Calculated properties

AlAs2Ga4InP4 in No. 8, -2% biaxial strain parallel to (100)
functional: MACE-MPA-0 (machine-learned potential)
E_strained − E_unstrained: 9.313 meV/atom
mean biaxial stress (tension positive): -3.403 GPa

Cl4Cs6O in No. 167, +2% biaxial strain parallel to (0001)
functional: DFT-PBE
E_strained − E_unstrained: 1.751 meV/atom
mean biaxial stress (tension positive): 0.378 GPa